Calculated properties

Re_Mo+V_Se defect complex in free-standing 2H-MoSe2 single layer by DFT-HSE06 (remark: a hybrid suits the metal reservoir poorly; not checked against measurements) -> formation energy when neutral (from hcp Re, bcc Mo and solid Se) 3.83 eV
H-terminated Si(111) (one H per surface Si atom), recoil ejection of Si from the surface, kick along the outward normal to the Si atom, which has 4 Si-Si bonds to the surface and lies 2.26 Å below the highest atom, 1.15 nm² cell at 0 K, one trajectory after a recoil of 13.28 eV by r2SCAN molecular dynamics -> Si height change z(49.03 fs) − z(0) 3.55 angstrom, Si height change z(60.52 fs) − z(0) 4.03 angstrom, Si height change z(75.92 fs) − z(0) 4.55 angstrom, Si height change z(93.03 fs) − z(0) 5.02 angstrom, Si height change z(115.03 fs) − z(0) 5.51 angstrom